Task: estimate the r2SCAN molecular dynamics result for one impact of a neutral 25 eV Ar atom on reconstructed bare β-Si3N4(0001) (perpendicular impact, aimed 0.67 Å laterally from a N atom lying 0.5 Å beneath the top and 1.64 Å from a Si atom 0.9 Å beneath the top, 0 K slab) (remark: one trajectory, not a mean).
Answer: final kinetic energy E_k of the atoms left behind after a 312 fs simulation 4.59 eV, end-of-run PE gain (after 312 fs) 4.80 eV and E_diss (damping into the surrounding solid, end of the 312 fs run) 12.41 eV

Task: estimate the r2SCAN molecular dynamics result for one impact of a neutral 50 eV Ar atom on dimerized Si(100) (2×1) with a single Br chemisorbed on every dimer atom (incident at 30° from the normal, on a line that passes 1.79 Å from Br 2.1 Å above the top and 1.40 Å from Si at the top, slab at 0 K) (remark: one trajectory, not a mean).
Answer: final kinetic energy E_k of the atoms left behind after a 496 fs simulation 9.14 eV, end-of-run PE gain (after 496 fs) 16.14 eV and E_diss (damping into the surrounding solid, end of the 496 fs run) 21.07 eV